## ordered FeTe<sub>0.25</sub>S<sub>1.75</sub> in R3
LDA results
remark: doubtful: the gap is so narrow that the bands may be crossed or inverted
calculated electronic band gap: 0.09 eV